Computed values

model 2 of an amorphous SiO2 film on amorphous InGaZnO4, O atom (bonded to 1 H at 0.97 Å and 1 Si at 1.58 Å with an angle of 128°; bonded to the added H; 4.2 Å into the amorphous SiO2 from the interface) at an O vacancy with added H (charge +3; 4.6 Å into the amorphous SiO2 from the interface) in a stack by HSE06 ΔSCF (remark: atoms' shifts narrowly missed their lab check; one small model of the interface; includes a wider rearrangement of the stack; atoms move off their sites; the passivant doesn't stay bonded at the defect; includes this model's interface dipole) -> O 1s BE shift (reference: mean peak position inside the amorphous InGaZnO4, defect absent) 3.61 eV
amorphous indium gallium oxide with an atomic In:Ga ratio of 1:1, O atom (neighbours Ga at 1.89 Å (which has 4 O), Ga at 1.92 Å (4 O), Ga at 1.97 Å (5 O); 2.43 Å from the defect) at an O vacancy holding one H (charge +1; as H on metal; the missing O was bonded to 3 Ga; nearest metals Ga at 1.7 Å, Ga at 2.0 Å, Ga at 2.3 Å, Ga at 3.3 Å and In at 3.5 Å) by LAK ΔSCF on r²SCAN geometries (remark: not checked against measurements; a learned potential made the glass; without the cell's charged background, about 0.2 eV higher per unit of positive charge) -> O 1s chemical shift in binding energy, referenced to the average of all O sites in the defect-free film 1.06 eV
In-Ga-Zn oxide (amorphous, 2:3:1 metal atomic ratio), O atom (neighbours Ga at 1.86 Å (which has 4 O), Ga at 2.09 Å (6 O), In at 2.22 Å (5 O), In at 2.33 Å (5 O); 3.44 Å from the defect) at an O vacancy holding one H (charge -1; as H on metal; the missing O was bonded to 2 In and 2 Ga; nearest metals Ga at 1.8 Å, In at 2.4 Å, Ga at 2.5 Å, In at 3.1 Å and In at 3.3 Å) by HSE06 ΔSCF on r²SCAN geometries (remark: not checked against measurements; a learned potential made the glass; it may ionize in a larger cell; metals trap two of the electrons, and in HSE06 such forms are almost never as stable as charge +1; without the cell's charged background, about 0.2 eV higher per unit of positive charge) -> O 1s chemical shift in binding energy, referenced to the average of all O sites in the defect-free film 0.11 eV
α-cristobalite SiO2(101) with 4.9 Si-H per nm², O atom (in HO2; bonded to O, and to Si of the surface) of reacted O3 (split into OH (with H from the slab, on Si) and HO2 (with H from the slab, on Si)), coverage 0.61 per nm² by PBEsol ΔSCF on r²SCAN+rVV10 geometries (remark: not checked against measurements; other products may be lower; less sure, as electrons probably drifted into a level that the hole pulls down) -> BE(O 1s) − BE(O 1s, O bonded to O in O3 gas) -2.89 eV
amorphous gallium zinc oxide with an atomic Ga:Zn ratio of 1:5, O atom (neighbours Ga at 1.84 Å (which has 4 O), Zn at 1.98 Å (4 O), Zn at 2.06 Å (4 O), Zn at 2.09 Å (4 O); 3.83 Å from the defect) at interstitial H (charge -1; as H on metal; nearest metals Zn at 1.6 Å, Zn at 1.7 Å, Ga at 3.3 Å, Zn at 3.4 Å and Zn at 3.5 Å) by HSE06 ΔSCF on r²SCAN geometries (remark: not checked against measurements; a learned potential made the glass; usually not the lowest form at this charge; includes a lasting rearrangement of the glass; without the cell's charged background, about 0.2 eV higher per unit of positive charge) -> O 1s chemical shift in binding energy, referenced to the average of all O sites in the defect-free film 0.46 eV
hydroxylated monoclinic HfO2 (-111) facet with 2.3 terminal OH and 2.3 μ-OH groups per nm², O atom (in C2CoNO3; bonded to C; one of 2 alike) of the adsorbed product of the step Co(CO)3(NO) → Co(CO)2(NO)* + CO, coverage 0.76 per nm² by HSE06 ΔSCF on r²SCAN+rVV10 geometries (remark: not checked against measurements; the product may have lower forms; less sure, as electrons probably drifted into a level that the hole pulls down) -> ΔBE(O 1s) vs. O bonded to C in Co(CO)3(NO)(g) -1.73 eV
In-Ga-Zn oxide (amorphous, 3:2:1 metal atomic ratio), O atom (neighbours Ga at 1.81 Å (which has 4 O), Ga at 1.88 Å (5 O), In at 2.10 Å (6 O); 3.45 Å from the defect) at an O vacancy holding one H (charge +1; as H on metal; the missing O was bonded to 3 In and 1 Ga; nearest metals In at 2.1 Å, In at 2.3 Å, In at 2.3 Å, Ga at 2.4 Å and Ga at 3.7 Å) by HSE06 ΔSCF on r²SCAN geometries (remark: not checked against measurements; a learned potential made the glass; without the cell's charged background, about 0.2 eV higher per unit of positive charge) -> O 1s chemical shift in binding energy, referenced to the average of all O sites in the defect-free film -0.82 eV
amorphous In-Ga-Zn oxide (In:Ga:Zn = 1:3:6), O atom (of a hydroxyl; neighbours Zn at 1.96 Å (which has 4 O), In at 2.03 Å (4 O); H at 0.993 Å; 0.99 Å from the defect) at interstitial H (charge +1; as a hydroxyl; nearest metals Zn at 2.5 Å, Ga at 2.7 Å, In at 2.8 Å, Zn at 3.0 Å and Zn at 3.1 Å) by r²SCAN ΔSCF (remark: a learned potential made the glass; without the cell's charged background, about 0.2 eV higher per unit of positive charge) -> O 1s chemical shift in binding energy, referenced to the average of all O sites in the defect-free film 0.88 eV
amorphous Al2O3 with 7.2 OH groups/nm², O atom (in H2O; bonded to 2 H, and to Al of the surface; donating 2 H bonds to O) of reacted OH (turned into H2O (with H from the slab, on Al)), coverage 0.90 per nm² by r²SCAN ΔSCF on r²SCAN+rVV10 geometries (remark: not checked against measurements; one small patch, and a learned potential made the glass; the surface is metastable, as it has a lower form; other products may be lower) -> O 1s binding energy shift relative to O bonded to 2 H in gas-phase H2O -1.87 eV, O 1s binding-energy shift excluding final-state relaxation, relative to O coordinated to 2 H in gaseous H2O 0.33 eV, screening contribution to the O 1s binding energy shift with respect to O bound to 2 H atoms in gaseous H2O -2.20 eV
SiO2/Si(110), O atom (bonded to 2 Si at 1.62 to 1.68 Å with an angle of 140°; 2.7 Å from the defect's centre; 0.3 Å into the Si from the interface) at a Si vacancy (charge -2; 2.9 Å into the Si from the interface) in a stack by r²SCAN ΔSCF on HSE06 geometries (remark: atoms' shifts narrowly missed their lab check; one small model of the interface) -> O 1s CLS vs. the same atom with the defect absent -0.66 eV
adsorbate-free Cu (111) facet, O atom (bonded to C and Ti, and to Cu of the surface; one of 3 alike) of intact adsorbed Ti(OiPr)4, coverage 0.67 per nm² by RPBE ΔSCF on r²SCAN+rVV10 geometries (remark: not checked against measurements) -> core-level O 1s binding-energy shift (relative to O bonded to C and Ti in gaseous Ti(OiPr)4, after adding the adsorbate-free surface's work function) 0.03 eV
GeO2 on Ge(111), O atom (bonded to 2 Ge at 1.72 to 1.79 Å with an angle of 138°; 3.4 Å from the defect's centre; 0.5 Å into the amorphous GeO2 from the interface) at a Ge dangling bond (backed by three Ge) (charge -1; 0.5 Å into the Ge from the interface) in a stack by PBEsol ΔSCF on HSE06 geometries (remark: atoms' shifts narrowly missed their lab check; one small model of the interface) -> O 1s CLS vs. the same atom with the defect absent -0.24 eV, O 1s chemical shift due to initial-state effects, relative to the same atom in the defect-free system -0.24 eV, final-state relaxation contribution to the O 1s BE shift vs. the same atom with no defect 0.00 eV
rutile TiO2 (space group P4_2/mnm, tetragonal), Sc replacing Ti, charge -1, atom: O with 2 Ti at 1.90 to 1.91 Å and 1 Sc at 2.07 Å, 2.1 Å from the defect by r²SCAN ΔSCF (remark: such values missed their lab check) -> O 1s core-level binding energy shift from the defect-free crystal -0.13 eV, initial-state term of ΔEB(O 1s) (defective minus perfect crystal) -0.23 eV, final-state relaxation contribution to the O 1s BE shift from the perfect-lattice value 0.10 eV
bare C54-phase TiSi2(001), O atom (bonded to C; O-C 1.14 Å) of intact adsorbed Mo(CO)6, coverage 0.64 per nm² by RPBE ΔSCF on r²SCAN+rVV10 geometries (remark: not checked against measurements; the thin slab distorts; the surface is metastable, as it has a lower form; at best metastable, as a reacted form is lower) -> core-level shift (CLS) of O 1s, after addition of the surface's pre-adsorption work function, with respect to O bound to C in the free hexacarbonylmolybdenum(0) molecule -3.10 eV
GaN(1-100)–SiO2 interface structure, O atom (bonded to 2 Si at 1.66 to 1.85 Å and 1 Ga at 1.93 Å; 4.0 Å from the defect's centre; 0.5 Å into the amorphous SiO2 from the interface) at an O vacancy (charge +2; 1.4 Å into the amorphous SiO2 from the interface) in a stack by r²SCAN ΔSCF on HSE06 geometries (remark: atoms' shifts narrowly missed their lab check; one small model of the interface; not converged with the cell's size) -> O 1s CLS vs. the same atom with the defect absent 2.80 eV
bixbyite Sc2O3, Al–Zr complex (Al(Sc)–Zr(Sc)), charge +1, on the Sc site with 6 O at 2.12 Å and the Sc site with 6 O at 2.08 to 2.16 Å, atom: O with 1 Al at 2.01 Å, 1 Zr at 2.08 Å and 2 Sc at 2.20 Å, 2.0 Å from the defect by HSE06 ΔSCF on r²SCAN geometries (remark: such values missed their lab check) -> O 1s core-level binding energy shift from the defect-free crystal 0.56 eV